Calculated properties

r²SCAN+rVV10 run on CoMnPN3 in Cc finished: volume per atom = 10.2 Å³/atom
r²SCAN+rVV10 run on barium hexafluorophosphate in Pa-3 finished: density = 3.45 g/cm3, E_hull (compound itself excluded from the hull) = -35 meV/atom, energy of cohesion = 4.53 eV/atom